- MgLaIrSi2 [I-4m2], (100) surface, 8.2 Å film: optB86b-vdW work function 3.77 eV
- SrPt₂CuSi₂ [P3̄m1], (101̄0) surface, slab thickness = 7.2 Å: DFT-HSE06 work function 4.27 eV
- NiAlGe [F4̄3m], (110) surface, slab thickness = 9.9 Å: SG4 work function 4.60 eV
- Ba₆CaMg [I4/mmm], (100) surface, slab thickness = 6.4 Å: DFT-HSE06 work function 2.33 eV
- Fe₂Co₃Ni₄ [C2/m], (001) surface, slab thickness = 10.5 Å: DFT-PBEsol work function 4.86 eV
- ordered CoIn₀.₂Al₀.₈ [P4/mmm], (110) surface, slab thickness = 4.0 Å: DFT-HSE06 (remark: doubtful) work function 4.36 eV
- TaCu₂Al [P4/mmm], (110) surface, slab thickness = 4.0 Å: r2SCAN+SOC work function 4.29 eV
- ScZr₈, (101̄0)-oriented film, ~7 Å thick ({11-20} of the parent hexagonal lattice), outermost Zr replaced by Ta: DFT-PBEsol work function 4.68 eV
- Ca3RhCu [Pmmn], (001) surface, 12.9 Å film: GAM work function 3.13 eV
- Mo4Rh5Zn [P4/mmm], (101) surface, 10.8 Å film: HISS work function 4.15 eV
- CoPt₂Cu [P4/mmm], (110) surface, slab thickness = 7.6 Å: DFT-PBEsol work function 5.22 eV
- Nb₃WMo₆ [P2₁/m], (010) surface, slab thickness = 4.5 Å: DFT-HSE06 work function 4.43 eV